Computed values

A surface O atom (bonded to H and Si, and to Hf of the adsorbate; donating an H bond to N; level with the adsorbate-free surface's top heavy atom) beside the adsorbed product of the step O-Hf(C5H5)(NMe2)2* + O3 → O-Hf(NMe2)2(C5H5O3)* (earlier: HfCp(NMe2)3 binds at O-H and loses NMe2 as HNMe2) on hydroxylated α-cristobalite SiO2(101) (single silanols, 4.9 OH/nm²) (at a coverage of 0.61/nm²) was studied in r2SCAN+rVV10 (remark: the product may have lower forms), where its internuclear distance of the oxygen-hydrogen bond equals 0.98 Å, its internuclear distance of the oxygen-silicon bond equals 1.64 Å, its O(surface)-Hf(adsorbate) bond distance equals 2.52 Å and its H···acceptor distance of the hydrogen bond donated to N equals 2.00 Å.
A surface O atom (bonded to H and 2 Al, and to Sn of the adsorbate; donating 2 H bonds to O; 0.1 Å above the adsorbate-free surface's top heavy atom) beside intact adsorbed Sn(OMe)4 on hydroxylated α-Al2O3(0001) surface with 15.3 bridging OH groups per nm² (at a coverage of 0.73/nm²) was studied in r2SCAN+rVV10, where its internuclear distance of the oxygen-hydrogen bond equals 0.99 Å, its min. O-Al bond distance equals 1.93 Å, its longest O–Al bond length equals 2.23 Å, its O(surface)-Sn(adsorbate) bond distance equals 2.08 Å and its closest H···O contact among donated hydrogen bonds equals 1.93 Å.
A surface O atom (bonded to H and 2 Hf; accepting an H bond from O, donating an H bond to O; 0.2 Å below the adsorbate-free surface's top heavy atom) beside reacted acetic acid (split into C2H3O2 (on Hf) and H (on O)) on (001)-oriented monoclinic HfO2 after surface hydroxylation (7.6 × 10¹⁴ OH/cm² in bridging sites) (at a coverage of 0.95/nm²) was studied in r2SCAN+rVV10 (remark: other products may be lower), where its internuclear distance of the oxygen-hydrogen bond equals 1.01 Å, its min. O-Hf bond distance equals 2.12 Å, its longest O–Hf bond length equals 2.13 Å, its H···A contact length of the accepted hydrogen bond (D = O) equals 1.81 Å and its H···acceptor distance of the hydrogen bond donated to O equals 1.59 Å.